| compound | symmetry | system | method | remark | result |
|---|---|---|---|---|---|
| p-OSG (SiCOH) with 2 CH3 per 3 Si (cell composition Si27C18O45H54) | - | reaction Si-O + HF → Si-F + H-O of one molecule with one Si-O bond, lowest found in a search over such bonds | r²SCAN+rVV10 | barely checked against measurements; the glass is a bond-switching model; probably about 0.2 eV too low, to judge by coupled cluster on molecules | energy of the activated complex relative to the free gas and the bare glass 0.61 eV |
| 2H-molybdenum(IV) selenide | - | As substituting for Mo (AsMo), with the pure elements as reservoirs | r²SCAN+rVV10 with HSE06 band edges | not checked against measurements | formation energy with the Fermi level at midgap 4.72 eV; energetically most favorable charge state, Fermi level halfway between VBM and CBM -1 e |
| clean TiN (100) facet | - | tetrakis(dimethylamido)molybdenum adsorbed on a full inhibitor layer of bis(dimethylamino)dimethylsilane (bound by SiMe2(NMe2)2 → SiC4H12N* + C2H6N*; 1.1 per nm²), less one molecule per cell,, 1.78 nm² cell | rev-vdW-DF2//r²SCAN+rVV10 | not checked against measurements | E_ads of the molecule (negative = bound) -2.56 eV |
| gaseous SiMe2I2 | - | name: diiododimethylsilane | ωB97M-V//ωB97X-D3(BJ) | not checked against measurements | first vertical ionization energy 9.19 eV; adiabatic ionisation energy to the rearranged cation 8.82 eV; adiabatic electron affinity 0.72 eV; anion vertical electron detachment energy (VEDE) 2.18 eV |
| clean Ru(0001) | - | reaction [C4H9S]* + HfCl4 → Cl* + [C4H9S]HfCl3 at a full inhibitor layer of butanethiol (bound by BuSH → C4H9S* + ½ H2; 5.7 per nm²), less one molecule per cell,, 1.57 nm² cell, gas at 10 Pa | transition-state theory on r²SCAN+rVV10 | not checked against measurements; from a constrained structure, not a true saddle; the top may be a constrained point on the way into the layer; with estimated vibrations | log10 of the prefactor of the reaction from the adsorbed state in s⁻¹ at 250 °C 13.0; log10 of the forward rate constant from the adsorbed state (s⁻¹) at 250 °C 0.8 |
| 180° ferroelectric domain wall parallel to (100) in the polar orthorhombic (Pca2_1) phase of HfO2 | - | with the tetragonal pattern kept and the polar layers in register, at +1% biaxial strain across the polar axis | r2SCAN | not checked against measurements | domain wall formation energy (DWE) 219.7 mJ/m²; domain-wall migration barrier for a one-step shift of the whole wall, with O staying in its cation tetrahedron 124.3 mJ/m²; change of P across the DW, with O remaining inside its cation tetrahedron 96.6 μC/cm2 |
| gas-phase reaction Ru(iPrCp)2 → Ru(iPrCp) + iPrCp | - | - | PBE0-D3(BJ) | - | closest Ru···C distance to the leaving ligand in the undissociated reactant 2.168 Å; longest Ru–C distance to the leaving group in the reactant 2.180 Å; total Wiberg-Mayer bond order to the dissociating ligand 1.72; Σq_Bader over the atoms of the leaving ligand, reactant state -0.30 e; ΔE_elec for dissociation into unrelaxed fragments 628 kJ mol⁻¹ |
| SiH2Cl2(a) → SiHCl2(a) + H(a) on the Si-terminated (111) face of TiSi2, Strukturbericht C54 | - | - | RPBE//rev-vdW-DF2 | not checked against measurements | reaction energy with each species adsorbed separately -0.44 eV |
| Ta (tantalum metal) | Im-3m | in shear on (110) along [1-11], other stresses relaxed | RPBE | - | true stress in shear at 1.4% strain 0.73 GPa; true stress in shear at 3.5% strain 1.88 GPa; true stress in shear at 7% strain 3.66 GPa; true stress in shear at 10.5% strain 4.77 GPa; true stress in shear at 12.2% strain 4.91 GPa; true stress in shear at 14% strain 5.16 GPa |
| clean W(110) | - | reaction [C3H7O]* + Mo(CO)6 → [C3H7O]Mo(CO)5* + CO at a full inhibitor layer of isopropanol (bound by iPrOH → C3H7O* + ½ H2; 4.0 per nm²), 1.48 nm² cell, gas at 10 Pa | transition-state theory on optB88-vdW//r²SCAN+rVV10 | not checked against measurements; from a constrained structure, not a true saddle; the top may be a constrained point on the way into the layer; with estimated vibrations | log10 of the forward rate constant from the adsorbed state (s⁻¹) at 250 °C -9.4 |
| reaction Ta(N(CH3)2)5(g) + 3 Al(CH3)3(g) + 2 H2(g) → Al3Ta(s) + 5 CH3NCH2(g) + 9 CH4(g) | - | - | ωB97M(2) with measured sublimation enthalpies and rev-vdW-DF2's formation energy of the solid | the same calculation in ωB97M-V missed its lab check | ΔH_rxn(298 K) 0.27 eV |
| Ta_Al defect 2.2 Å beneath the Al/Rh-terminated (110) surface of RhAl | - | - | RPBE on rescaled rev-vdW-DF2 geometries | the same calculation in rev-vdW-DF2 missed its lab check on pure metals | substitutional energy of Ta at the Al site (μ_Ta and μ_Al from the pure solids) 1.00 eV; solute segregation energy (zero at the corresponding site 4.3 Å deep, negative where this site is more stable) -0.46 eV |
| single W atom on suspended single-layer InSe with one V_Se in the top face | - | where it lands from above | r²SCAN+rVV10 | this method missed its lab check | out-of-plane position relative to the sheet centre plane 2.62 Å |
| Si dangling bond (backed by two N and one O) near the interface of SiO2 on Si3N4 | - | 0.7 Å into the amorphous Si3N4 from interface 2 | HSE06 | one site in one model | net spin moment of the cell at charge -1 0.00 μB; nearest-neighbour distance of the Si atom (Si–O), q = -1 1.701 Å; IAO charge of the Si atom, charge state -1 0.80 e |
| the gas-phase dissociation SnCl3(dmae)⁺ (rearranged) → SnCl2(dmae)⁺ + Cl | - | dmae: 2-dimethylaminoethoxo | ωB97M-V//ωB97X-D3(BJ) | not checked against measurements | dissociation energy D_0 1.84 eV |
| 4H-carborundum | P63mc | C on the Si site adjacent to Cl substituting for C (CSi–ClC), 4H polytype, charge +1, on the C site with 4 Si at 1.88 to 1.90 Å and the Si site with 4 C at 1.88 to 1.89 Å, atom: C with 3 C at 1.61 to 1.62 Å, part of the defect | r2SCAN | - | net Bader charge on C in the ground state -0.31 e |
| W_Al at the Σ5 (210)[001] STGB in L1₂ Al3Sc | - | one solute atom per 1.12 nm² | RPBE | not checked against measurements | Rice-Wang ΔW_sep per solute, most favorable free-surface site on either side of the fracture (< 0 embrittling) 0.51 eV |
| Si(100)-p(2×2) + 10.2 F/nm², adsorbed on the bare buckled-dimer surface | - | 1.18 nm² cell | r²SCAN+rVV10 | a rebuilt layer, which a real surface needn't reach; from a provisional projection | mean ICOHP per F-Si bond, added F with 1 Si neighbors -8.37 eV; ICOBI-derived mean bond order of F–Si bonds formed by added F having 1 Si in the first coordination shell 0.68 |
| surface dissociation step NH2NH* + * → NHNH* + H* on Hf/N-terminated HfN(100) | - | - | optB88-vdW//rev-vdW-DF2 | the same calculation in rev-vdW-DF2 missed its lab check; the program warned about an electronic state | Ea from the adsorbed reactant 0.99 eV |
| wurtzite Al0.83Sc0.17N with Gd on 2.08% of the cation sites | - | stress-free, one quasi-random Al39Sc8GdN48 cell, uniform polarization reversal through the layered hexagonal structure | PBEsol | - | switched charge density along c divided by two (Ps) 121.6 μC/cm2 |
| Y-doped layered hexagonal AlN (4.17% of cation sites, layers held flat) | - | stress-free, one quasi-random Al46Y2N48 cell | r²SCAN+rVV10 | - | ECN(Al) 4.6; average bond length of Al 1.951 Å; ECN(Y) 4.9; average bond length of Y 2.183 Å; ECN(N) 4.6; average bond length of N 1.955 Å |
| m-ZrO2 (110) slab in vacuum (P21/c, 8 cation layers) | - | with 3 × (O replaced by NH) on each face per 39 Å² cell | HSE06 on r²SCAN+rVV10 geometries | not checked against measurements | surface energy (mean of both faces, relative to the crystal and free NH3 and H2O at 0 K) 2.73 J m-2; formation energy relative to bulk monoclinic P21/c and gas-phase NH3 and H2O at 0 K 820.0 meV per cation; energy of reaction of the bare film with NH3 to release H2O, per O replaced by NH (exothermic if negative) 1.088 eV |
| lone iron atom on a free-standing one-layer h-BN membrane with a 21.8° pentagon/heptagon tilt grain boundary of the N-N bonded type | - | - | r²SCAN+rVV10 | not checked against measurements | energy barrier for passing through the monolayer from its lowest-energy site 1.91 eV |
| amorphous oxide of In and Zn in the atomic ratio 1:5 | - | Zn atom (bonded to 5 O; 2.34 Å from the defect) at interstitial H (charge -1; as a hydroxyl; nearest metals Zn at 2.3 Å, Zn at 2.3 Å, In at 2.5 Å, Zn at 2.6 Å and Zn at 2.6 Å) | HSE06 on r²SCAN geometries | such values missed their lab check; a learned potential made the glass; it may ionize in a larger cell; metals trap two of the electrons, and in HSE06 such forms are almost never as stable as charge +1; includes a lasting rearrangement of the glass | ⁶⁷Zn quadrupolar coupling constant C_Q 15.6 MHz |
| Sn-N bond breaking at the oxidized surface of tin nitride (modeled by the cluster Sn(OH)3-NHSn(OH)3) by an aqueous F⁻ etchant | - | 3 further explicit waters, etchant at 1 mol/L, a path on which the metal first binds the new group | r²SCAN-D4/SMD//B3LYP-D4 | this method missed its lab check; the change with temperature is unreliable; the metal has fewer neighbors than in many solids, so may react far more easily than its film; the metal may hold too few waters; ωB97M-V's barriers on metals are below measured ones; forms with a further bridge, which can be much lower, were left out | log10 of the reaction rate per bond in 1/s from the Eyring equation at 80 °C with 1 M etchant 1.6 |
| C2H4* dissociation to 2 CH2* on the Al/Co termination of CoAl(110) | - | - | harmonic transition-state theory on rev-vdW-DF2 | this method missed its lab check on barriers; the program warned about an electronic state | 200 °C forward rate constant, log10(k/s⁻¹) 0.4; 300 °C forward rate constant, log10(k/s⁻¹) 2.7; 400 °C forward rate constant, log10(k/s⁻¹) 4.3; log10(k_rev/s⁻¹) at 300 °C, per site at unit coverages 5.2; log10 of the reactive sticking probability at 300 °C -2.3 |
| an interstitial O2 molecule in amorphous In-Ga-Zn oxide (In:Ga:Zn = 1:3:6) | - | at a site beside a void where it rests at charge 0 as a triplet O2 molecule, with O bonded to no metal, and O bonded to no metal, Fermi level at the conduction band minimum, against O2 gas | DD-PBE0 | a learned potential made the glass; not checked against measurements, and a related check on crystals missed; without dispersion; one site in one model | defect formation energy E^f[X^q] for q = 0 1.33 eV; defect formation energy E^f[X^q] for q = -1 -0.23 eV |
| I atom transfer from adsorbed SiClI to the Si-terminated NiSi2(111) surface, leaving SiCl* | - | - | RPBE//rev-vdW-DF2 | not checked against measurements | reaction energy with each species adsorbed separately -0.18 eV |
| Mo(110) with half a monolayer of O adsorbed at three-fold hollows in a (2×1) pattern | - | C atom (bonded to 2 H, O and C) of intact adsorbed BuOH, coverage 0.89 per nm² | RPBE ΔSCF on r²SCAN+rVV10 geometries | its lab check passed, but had no case like this | C 1s XPS peak position on a Fermi-referenced binding-energy scale calibrated with one measured line 286.53 eV |
| amorphous In2O3 | - | In atom (bonded to 5 O; 2.86 Å from the defect) at an O vacancy (charge +2; the missing O was bonded to 4 In; nearest metals In at 2.1 Å, In at 2.2 Å, In at 2.9 Å, In at 3.0 Å and In at 3.9 Å) | LAK on r²SCAN geometries | such values missed their lab check, which had only other elements; a learned potential made the glass | ¹¹⁵In quadrupolar coupling constant C_Q 295 MHz |
| low-cristobalite SiO2(101) carrying 4.9 single silanol (≡Si–OH) sites per nm² | - | etch step (*O)3SiH + HCl(g) → (*O)2SiHCl + *OH (HCl breaking the Si-O back bond), 1.63 nm² cell | rev-vdW-DF2//r²SCAN+rVV10 | r2SCAN+rVV10 missed its lab check on barriers | activation barrier relative to the adsorbed reactants 1.45 eV; E(TS) − E(separated reactants) 0.97 eV; activation energy of the reverse reaction 0.30 eV |
| the gas-phase dissociative ionization e⁻ + SiMe2(OiPr) → SiMe2 + OiPr⁺ (rearranged) + 2 e⁻ | - | - | PBE0-D3(BJ)//ωB97X-D3(BJ) | not checked against measurements | thermochemical threshold Eth(0 K) 9.48 eV |